Compound, Space group, Case, Method, Remark, Result
Ag5Cu(110) slab, No. 123, thickness t = 6.0 Å, DFT-r2SCAN, doubtful, DOS near EF (about ±0.2 eV) 0.337 states/eV per atom
CoPt2(100) slab, No. 139, thickness t = 6.7 Å, r²SCAN+rVV10, -, DOS near EF (about ±0.2 eV) 0.707 states/eV per atom; spin polarization near the Fermi level -39.01 %; largest local magnetic moment (spin contribution) 2.313 μ_B
Ir3Rh, No. 139, -, BLYP, -, DOS near EF (about ±0.2 eV) 1.029 states/eV per atom
PdAl2(110) slab, No. 225, thickness t = 6.2 Å, DFT-PBEsol, doubtful, DOS near EF (about ±0.2 eV) 0.630 states/eV per atom
Li2AuSn2, I41/amd, "(001) surface, 4.9 Å film", r²SCAN+SOC, doubtful, DOS near EF (about ±0.2 eV) 0.559 states/eV per atom
TiBi2(100) slab, No. 70, thickness t = 8.6 Å, r²SCAN+SOC, -, DOS near EF (about ±0.2 eV) 0.755 states/eV per atom
Ni2CuSb, Fm-3m, "(110) surface, 10.4 Å film", MS-B86bl, -, DOS near EF (about ±0.2 eV) 0.604 states/eV per atom
Ge2C, I-4m2, "(100) surface, 3.5 Å film", DFT-HSE06, -, DOS near EF (about ±0.2 eV) 0.214 states/eV per atom
WPt5Cu4(110) slab, No. 123, thickness t = 5.9 Å, DFT-PBEsol, -, DOS near EF (about ±0.2 eV) 0.816 states/eV per atom
ZrPo(10-10) slab, No. 194, thickness t = 13.0 Å, DFT-r2SCAN, -, DOS near EF (about ±0.2 eV) 0.329 states/eV per atom
Co2Ni7, No. 162, -, DFT-r2SCAN, -, DOS near EF (about ±0.2 eV) 0.994 states/eV per atom; spin polarization near the Fermi level -70.64 %; largest local magnetic moment (spin contribution) 1.965 μ_B
HgSbAs(11-20) slab, No. 156, thickness t = 21.8 Å, r²SCAN+SOC, -, DOS near EF (about ±0.2 eV) 0.198 states/eV per atom
ordered InP0.6As0.4, No. 166, -, r²SCAN+D4, -, DOS near EF (about ±0.2 eV) 0.451 states/eV per atom
BaCaNi4Ge2(11-20) slab, No. 187, thickness t = 8.1 Å, DFT-HSE06, doubtful, DOS near EF (about ±0.2 eV) 0.524 states/eV per atom
CaNiGa2(001) slab, No. 63, thickness t = 10.3 Å, DFT-HSE06, -, DOS near EF (about ±0.2 eV) 0.390 states/eV per atom
NbCuTe2, P21/m, "(001) surface, 6.9 Å film", HISS, -, DOS near EF (about ±0.2 eV) 0.149 states/eV per atom